Formula  Space group  System  Functional  Remark  Distance from the B atom to its nearest neighbour, Zn (charge -2) [Å]  Displacement of the B atom from the lattice site (charge -2) [Å]
MgZn3Se4  P-43m  B on Se's site, an ordered alloy  DD-RSH-CAM  this charge state isn't settled  2.04  0.13